Computed values

* CuCo2O4 (Fd-3m), neutral O vacancy, 28-atom cell, from the pure elements: DFT-HSE06 (remark: doubtful: it includes the strain energy of another functional's geometry) energy of formation 3.79 eV
* monoclinic Au9 Ba3 Sn2 (C2/m), neutral vacancy on the Ba sublattice (V_{Ba}) (18-fold site), 28-atom supercell, elemental reference states: optPBE-vdW (remark: doubtful: it includes the strain energy of another functional's geometry) energy of formation 3.66 eV
* Pd5In6 (C2/m), neutral In vacancy (13-fold site), 33-atom cell, Pd-rich: SG4 (remark: doubtful: it includes the strain energy of another functional's geometry) energy of formation 0.81 eV
* MnPd12Sb3 (P4/mmm), neutral Pd vacancy (site 2 of 5), 32-atom cell, from the pure elements: DFT-r2SCAN (remark: doubtful: it includes the strain energy of another functional's geometry) energy of formation 0.77 eV
* trigonal Rh1 Y1 Zn1 (P31m), neutral Zn on the Y site (Zn_{Y}), 27-atom supercell, elemental reference states: PET-MAD-S 1.6 (machine-learned potential) energy of formation 1.71 eV
* tetragonal Ag1 P1 Ru1 Sr1 (P4/nmm), neutral vacancy on the Ru sublattice (V_{Ru}), 32-atom supercell, elemental reference states: DFT-HSE06 (remark: doubtful: it includes the strain energy of another functional's geometry) energy of formation 2.53 eV
* tetragonal O8 Rb1 (P4/mmm), neutral H interstitial (Hᵢ), 36-atom supercell, O-rich conditions: DFT (LDA) (remark: doubtful: a missing or small moment may come from starting with too little spin, or none) energy of formation 2.31 eV
* orthorhombic Au8 Cu1 In2 (Immm), neutral Au on the In site (Au_{In}), 33-atom supercell, elemental reference states: DFT-r2SCAN energy of formation 0.58 eV